When CsIF₂ in No. 166 is calculated with PET-MAD-S 1.6 (machine-learned potential), the elastic stiffness coefficient c11 is 20.67 GPa, the elastic stiffness coefficient c12 is 9.48 GPa, the elastic stiffness coefficient c13 is 10.42 GPa, the elastic stiffness coefficient c33 is 17.56 GPa and the elastic stiffness coefficient c44 is -1.74 GPa.

When BaZn₂Bi₂ in No. 164 is calculated with PET-OMAD-S (machine-learned potential) (remark: doubtful: the cell is unstable against strain in DFT), the elastic stiffness coefficient c11 is 62.24 GPa, the elastic stiffness coefficient c12 is 21.00 GPa, the elastic stiffness coefficient c13 is 31.27 GPa, the elastic stiffness coefficient c33 is 47.49 GPa and the elastic stiffness coefficient c44 is -6.39 GPa.

We ran SevenNet-0 (machine-learned potential) on Pb₂SnZnTe₄ in No. 166 and found that its elastic stiffness coefficient c11 is 44.47 GPa, its elastic stiffness coefficient c12 is 46.52 GPa, its elastic stiffness coefficient c13 is 35.42 GPa, its elastic stiffness coefficient c33 is 65.12 GPa and its elastic stiffness coefficient c44 is 14.69 GPa.

We ran PET-OMat-S (machine-learned potential) on AgGa₅ in No. 140 and found that its elastic stiffness coefficient c11 is 64.61 GPa, its elastic stiffness coefficient c12 is 34.69 GPa, its elastic stiffness coefficient c13 is 43.56 GPa, its elastic stiffness coefficient c33 is 82.78 GPa and its elastic stiffness coefficient c44 is -11.95 GPa.

When TiPt₂CoGe₂ in No. 187 is calculated with MACE-MPA-0 (machine-learned potential), the elastic stiffness coefficient c11 is 142.2 GPa, the elastic stiffness coefficient c12 is 275.1 GPa, the elastic stiffness coefficient c13 is 115.8 GPa, the elastic stiffness coefficient c33 is 349.1 GPa and the elastic stiffness coefficient c44 is 11.74 GPa.

When Zn₃SiS₂F₆ in No. 164 is calculated with SevenNet-l3i5+D3(BJ) (machine-learned potential), the elastic stiffness coefficient c11 is 69.78 GPa, the elastic stiffness coefficient c12 is 75.07 GPa, the elastic stiffness coefficient c13 is 13.26 GPa, the elastic stiffness coefficient c33 is 32.57 GPa and the elastic stiffness coefficient c44 is -6.43 GPa.

We ran HISS on YNiO₂ in No. 123 (at the lattice parameters of LaNiO₂) (remark: doubtful) and found that its elastic stiffness coefficient c11 is 242.6 GPa, its elastic stiffness coefficient c12 is 132.6 GPa, its elastic stiffness coefficient c13 is -7.60 GPa, its elastic stiffness coefficient c33 is 221.2 GPa, its elastic stiffness coefficient c44 is -0.10 GPa and its largest local magnetic moment (spin contribution) is 1.008 Bohr magnetons.

When PtCu₃Al₄ in No. 229 is calculated with EAM (force field), the elastic stiffness coefficient c11 is 79.18 GPa, the elastic stiffness coefficient c12 is 101.4 GPa and the elastic stiffness coefficient c44 is 53.67 GPa.

When Ag₃Sn in No. 225 (at the lattice parameters of Pd₃Sn) is calculated with SevenNet-l3i5 (machine-learned potential), the elastic stiffness coefficient c11 is 184.0 GPa, the elastic stiffness coefficient c12 is 201.6 GPa and the elastic stiffness coefficient c44 is 59.17 GPa.

When WAl8 in I4/mmm is calculated with r2SCAN meta-GGA (remark: doubtful: the cell is unstable against strain in DFT), the elastic stiffness coefficient c11 is 106.2 GPa, the elastic stiffness coefficient c12 is 146.3 GPa, the elastic stiffness coefficient c13 is 84.29 GPa, the elastic stiffness coefficient c33 is 172.3 GPa and the elastic stiffness coefficient c44 is 27.55 GPa.

We ran SevenNet-0 (machine-learned potential) on V₃CoNi₂Si₃ in No. 156 and found that its elastic stiffness coefficient c11 is 225.1 GPa, its elastic stiffness coefficient c12 is 162.6 GPa, its elastic stiffness coefficient c13 is 152.5 GPa, its elastic stiffness coefficient c33 is 185.9 GPa and its elastic stiffness coefficient c44 is -7.39 GPa.

We ran optPBE-vdW on Ru₂CoSi in No. 216 (remark: doubtful: the cell is unstable against strain in DFT) and found that its elastic stiffness coefficient c11 is 169.1 GPa, its elastic stiffness coefficient c12 is 241.2 GPa and its elastic stiffness coefficient c44 is 50.49 GPa.

When Zr₂Pt₆B in No. 225 is calculated with r2SCAN meta-GGA (remark: doubtful: the cell is unstable against strain in DFT), the elastic stiffness coefficient c11 is 262.4 GPa, the elastic stiffness coefficient c12 is 207.7 GPa and the elastic stiffness coefficient c44 is -299.5 GPa.

We ran WC on rubidium tribromide in No. 166 (at the lattice parameters of KBr₃) and found that its elastic stiffness coefficient c11 is 14.45 GPa, its elastic stiffness coefficient c12 is 20.91 GPa, its elastic stiffness coefficient c13 is 19.68 GPa, its elastic stiffness coefficient c33 is 28.44 GPa and its elastic stiffness coefficient c44 is -2.15 GPa.

We ran GGA-PBEsol on titanium monosilicide in No. 221 (remark: doubtful: the cell is unstable against strain in DFT) and found that its elastic stiffness coefficient c11 is -79.31 GPa, its elastic stiffness coefficient c12 is 243.1 GPa and its elastic stiffness coefficient c44 is -134.0 GPa.

We ran r2SCAN meta-GGA on PbZn₃Te₄ in No. 121 and found that its elastic stiffness coefficient c11 is 54.78 GPa, its elastic stiffness coefficient c12 is 35.29 GPa, its elastic stiffness coefficient c13 is 35.41 GPa, its elastic stiffness coefficient c33 is 50.14 GPa and its elastic stiffness coefficient c44 is -2.32 GPa.

We ran EAM (force field) on Co₂Pb₃ in No. 164 (remark: doubtful: it relaxed to a cell whose proportions differ from the given one's by over 8%) and found that its elastic stiffness coefficient c11 is 78.65 GPa, its elastic stiffness coefficient c12 is 78.62 GPa, its elastic stiffness coefficient c13 is 48.60 GPa, its elastic stiffness coefficient c33 is 83.25 GPa and its elastic stiffness coefficient c44 is 18.34 GPa.

We ran PET-MAD-S 1.6 (machine-learned potential) on ZnZrN₂ in No. 141 and found that its elastic stiffness coefficient c11 is 263.5 GPa, its elastic stiffness coefficient c12 is 314.1 GPa, its elastic stiffness coefficient c13 is 131.8 GPa, its elastic stiffness coefficient c33 is 139.9 GPa and its elastic stiffness coefficient c44 is 107.6 GPa.

We ran GGA-PBEsol on Cd5BeSSe5 in P3m1 (remark: doubtful: the cell is unstable against strain in DFT) and found that its elastic stiffness coefficient c11 is 36.35 GPa, its elastic stiffness coefficient c12 is 75.82 GPa, its elastic stiffness coefficient c13 is 42.41 GPa, its elastic stiffness coefficient c33 is 105.6 GPa and its elastic stiffness coefficient c44 is 12.79 GPa.

We ran PET-OMAD-S (machine-learned potential) on CsBaP in No. 216 and found that its elastic stiffness coefficient c11 is 36.94 GPa, its elastic stiffness coefficient c12 is 16.01 GPa and its elastic stiffness coefficient c44 is -3.02 GPa.

When In₂Li₂SrP₂ in No. 166 is calculated with MACE-MPA-0 (machine-learned potential), the elastic stiffness coefficient c11 is 61.81 GPa, the elastic stiffness coefficient c12 is 29.41 GPa, the elastic stiffness coefficient c13 is 13.03 GPa, the elastic stiffness coefficient c33 is 47.18 GPa and the elastic stiffness coefficient c44 is -2.21 GPa.

We ran GGA-PBEsol on Pd₆Ga in No. 148 (remark: doubtful: the cell is unstable against strain in DFT) and found that its elastic stiffness coefficient c11 is 289.6 GPa, its elastic stiffness coefficient c12 is 169.4 GPa, its elastic stiffness coefficient c13 is 122.1 GPa, its elastic stiffness coefficient c33 is 283.6 GPa and its elastic stiffness coefficient c44 is 20.40 GPa.

When LaPt₂Ga₂ in No. 129 is calculated with HSE06 hybrid DFT (remark: doubtful: the cell is unstable against strain in DFT), the elastic stiffness coefficient c11 is 143.4 GPa, the elastic stiffness coefficient c12 is 97.78 GPa, the elastic stiffness coefficient c13 is 120.6 GPa, the elastic stiffness coefficient c33 is 166.6 GPa and the elastic stiffness coefficient c44 is 51.88 GPa.

We ran r2SCAN meta-GGA on PbPo in F-43m (remark: doubtful: the cell is unstable against strain in DFT) and found that its elastic stiffness coefficient c11 is 26.51 GPa, its elastic stiffness coefficient c12 is 24.30 GPa and its elastic stiffness coefficient c44 is -6.99 GPa.

We ran SevenNet-0 (machine-learned potential) on Mn₇Co in No. 166 and found that its elastic stiffness coefficient c11 is 244.1 GPa, its elastic stiffness coefficient c12 is 154.3 GPa, its elastic stiffness coefficient c13 is 127.4 GPa, its elastic stiffness coefficient c33 is 314.9 GPa and its elastic stiffness coefficient c44 is 17.01 GPa.

We ran PET-OMAD-S (machine-learned potential) on Na₂LiWO₃Br₃ in No. 146 and found that its elastic stiffness coefficient c11 is 34.56 GPa, its elastic stiffness coefficient c12 is 38.61 GPa, its elastic stiffness coefficient c13 is 12.70 GPa, its elastic stiffness coefficient c33 is 54.91 GPa and its elastic stiffness coefficient c44 is -7.68 GPa.

When LaC2 in Fm-3m (on the lattice of LaN2) is calculated with MACE-MPA-0 (machine-learned potential), the elastic stiffness coefficient c11 is 44.02 GPa, the elastic stiffness coefficient c12 is 77.54 GPa and the elastic stiffness coefficient c44 is -2195 GPa.

When PdNi₂Co₂In in No. 156 is calculated with SevenNet-l3i5 (machine-learned potential), the elastic stiffness coefficient c11 is 235.5 GPa, the elastic stiffness coefficient c12 is 129.1 GPa, the elastic stiffness coefficient c13 is 82.46 GPa, the elastic stiffness coefficient c33 is 234.4 GPa and the elastic stiffness coefficient c44 is 21.79 GPa.

We ran PET-OMat-S (machine-learned potential) on NiMo in Pm-3m (remark: doubtful: the cell is unstable against strain in DFT) and found that its elastic stiffness coefficient c11 is 75.06 GPa, its elastic stiffness coefficient c12 is 290.5 GPa and its elastic stiffness coefficient c44 is 65.01 GPa.

We ran r2SCAN meta-GGA on CaTeSe2 in P4mm and found that its elastic stiffness coefficient c11 is 112.3 GPa, its elastic stiffness coefficient c12 is 60.64 GPa, its elastic stiffness coefficient c13 is 0.33 GPa, its elastic stiffness coefficient c33 is 75.22 GPa and its elastic stiffness coefficient c44 is -6.91 GPa.

When HfNb2In in P4/mmm is calculated with GGA-PBEsol (remark: doubtful: the cell is unstable against strain in DFT), the elastic stiffness coefficient c11 is 154.8 GPa, the elastic stiffness coefficient c12 is 197.0 GPa, the elastic stiffness coefficient c13 is 100.5 GPa, the elastic stiffness coefficient c33 is 226.1 GPa and the elastic stiffness coefficient c44 is 67.13 GPa.

When PtAgCuAl₅ in No. 156 is calculated with MACE-MPA-0 (machine-learned potential), the elastic stiffness coefficient c11 is 141.2 GPa, the elastic stiffness coefficient c12 is 100.8 GPa, the elastic stiffness coefficient c13 is 62.64 GPa, the elastic stiffness coefficient c33 is 124.1 GPa and the elastic stiffness coefficient c44 is 12.29 GPa.